{"compound": "C24H10Br2F8N4", "space_group": "P-1, No. 2", "method": "r2SCAN+rVV10 shifted to the HSE06 gap", "Vd": 5.5}